DFT results

Pb2ZrTiO6 (space group No. 99) was studied in HSE06, where its calculated smallest direct gap equals 3.828 eV.